First-principles data

diamond cubic elemental silicon (space group Fd-3m, no. 227), substitutional selenium dopant neighboring interstitial chlorine, charge +1, Cs symmetry, local vibrational mode: the only one, mainly a stretch of Si-Cl / HSE06 at r²SCAN's lattice / harmonic vibrational frequency (64-site supercell, single k-point): 566 cm⁻¹
α-quartz silicon(IV) oxide, boron-on-silicon substitution, charge -1, C2 symmetry, local vibrational mode: the 2nd highest of 2, in a phonon gap / PBEsol at r²SCAN's lattice (remark: its lab check passed, but had no case like this; may lie within the host's longitudinal optical band) / harmonic vibrational wavenumber: 884 cm⁻¹